1. aqueous conversion of [WO(O2)3]²⁻ (pentagonal bipyramidal, singlet, ligand bound by 6 O) to [WO(HO2)(O2)2(OH)]²⁻ (pentagonal bipyramidal, singlet, ligand bound by 5 O, protonated at O), balanced by liquid water; ligand, in any protonation state: peroxide: ωB97M-V/SMD//B3LYP-D4 with 12 explicit outer waters and a learned potential's vibrations (remark: not checked against measurements; unsure by about 10 kJ/mol) standard Gibbs energy change at 25 °C 8.0 kJ/mol
2. amorphous Si3N4 surface with 4.3 NH2 nm⁻² and 4.3 NH nm⁻², reaction [C5H7O2]* + HfCp(NMe2)3 → NMe2* + [C5H7O2]Hf(C5H5)(NMe2)2 (HfCp(NMe2)3 = (cyclopentadienyl)tris(dimethylamido)hafnium) at a full inhibitor layer of acetylacetone (enol) (bound by Hacac + NH2* → C5H7O2* + NH3; 3.4 per nm²), 1.16 nm² cell, gas at 10 Pa: transition-state theory on optB88-vdW//r2SCAN+rVV10 (remark: not checked against measurements; a structure isn't fully relaxed; from a constrained structure, not a true saddle; its edge-sharing tetrahedra may be unusually reactive; one patch of a glass that a learned potential made; other bonds change too; the final products' energy is unknown; the slab has a lower form; with estimated vibrations) log10 of the net turnover frequency in s⁻¹ at 150 °C, neglecting competing reactions -57.6, log10 of the net turnover frequency in s⁻¹ at 250 °C, neglecting competing reactions -47.4, log10 of the net turnover frequency in s⁻¹ at 350 °C, neglecting competing reactions -40.5
3. low-density amorphous structure of InGaZnO4 at 5.24 grams per cubic centimetre, Ga atom (bonded to 4 O at 1.82 to 1.87 Å) (the lower in coupling of 2 such), defect-free, quenched sample 6: r2SCAN with semicore states (remark: such values missed their lab check; a learned potential made the glass) gallium-71 quadrupolar coupling C_Q 14.1 MHz
4. α-aluminum: PBEsol cell parameter a 4.015 angstrom [experimental value: a = 4.05 Å (fcc, 298 K, X-ray diffraction)]
5. the aqueous reaction H3PO4 + Y(OH)2(OY(OH)2(H2O))(H2O) → Y(OH)2(OP(O)(OH)2)(H2O) + Y(OH)3(H2O), undissociated molecules at 1 mol/L in pure water, no explicit solvent: ωB97M-V/SMD//B3LYP-D4 (remark: checked against only a few measurements) reaction free energy at 25 °C -35.5 kJ/mol, electronic reaction energy -41.7 kJ/mol
6. asymmetric 40.5° grain boundary (5 -14 3)/(-5 -13 6) (Σ23) in CsCl-type RhAl: LAK + Landauer transport (remark: the same calculation in r2SCAN missed its lab check on pure metals' clean boundaries; a form of nearly equal energy has another resistance) areal resistance 3.75 fΩ m², average reflection probability R for electrons incident from the (5 -14 3) grain 62.0 %, average reflection probability R for electrons incident from the (-5 -13 6) grain 60.7 %, area-normalised Landauer conductance, G/A 0.1636 ×10¹⁵ S/m²
7. C solute atom in the Σ7 (321)/[-111] symmetric tilt GB in face-centred cubic Cu, one solute atom per 0.96 nm²: r2SCAN (remark: this method missed its lab check) E_seg at the most stable segregation site, relative to an interstitial site in bulk Cu (negative if bound) -0.70 eV
8. HfO2 (polar orthorhombic Pca2₁) doped with La on 6.25% of the cation sublattice and charge-balanced by vacancies on 1.56% of O sites, (001) film at -3% biaxial strain, one quasi-random Hf30La2O63 cell, single domain, axis 1 the long one and 3 along the polarization as counted from fluorite: r2SCAN+rVV10 clamped-ion C33 458 GPa